Be12Co (I4/mmm): calculated and measured properties

Lattice constant c: calculated: DFT-PBEsol 4.069 Å; DFT-PBE 4.089 Å | experiment: 4.249 Å (ThMn12 type)
Lattice constant a: calculated: DFT-PBE 7.153 Å; DFT-PBEsol 7.128 Å | experiment: 7.237 Å (ThMn12 type)
Density: calculated: DFT-r2SCAN 2.67 g/cm³; DFT-PBE 2.65 g/cm³; DFT-PBEsol 2.683 g/cm³ | experiment: 2.493 g/cm³ (X-ray density)